Calculated properties

Compound & Symmetry & System & Functional & Remark & Result \\
\hline
ScTiCo2 & Fm-3m & (110)-oriented surface, thickness t = 8.5 Å & LDA & doubtful: it includes the strain energy of another functional's geometry & surface energy 2.1 J/m2 \\
manganese disulphide (MnS2) & - & neutral S monovacancy in a sheet, 36-atom supercell, Mn-rich conditions & MACE-MPA-0 (machine-learned potential) & - & formation enthalpy 0.2 eV \\
InSbS3Se & P1 & - & PET-OMAD-S (machine-learned potential) & - & volume per atom 28 Å3/atom \\
Rb2PtAs2 & Cmcm & (100) surface, 13.2 Å film & r2SCAN & - & computed direct band gap 0.342 eV \\
Nb2VC2 & P4/mbm & - & r2SCAN & - & K0 282 GPa \\
WRuNiSi3 & R3m & - & HSE06 & - & computed direct band gap 0.729 eV \\
LiPoO2Br & P21/m & - & HSE06 & - & computed energy band gap 4.3 eV \\
MgLaSn & P6_3/mmc & - & r²SCAN+SOC & - & electronic density of states near the Fermi level (within about 0.4 eV) 0.511 states/eV per atom \\
Fe2CuAl3 & P4/mmm & - & PBEsol & - & volume per atom 12 Å3/atom \\
BaNi2As2O8 & R-3 & In substitutional on Ni, 1 out of 8 & r²SCAN+rVV10 & - & total magnetic moment per cell 13.07 Bohr magnetons; maximum local spin moment 1.675 Bohr magnetons \\
ScPtNiGa & P6_3mc & - & optPBE-vdW & doubtful: it includes the strain energy of another functional's geometry & E_form -0.8 eV atom⁻¹ \\
Ti4RhAg & - & (110) surface slab, ~8 Å thick, outermost Rh replaced by Au & r2SCAN & - & magnetic moment 0.3 μ_B/atom \\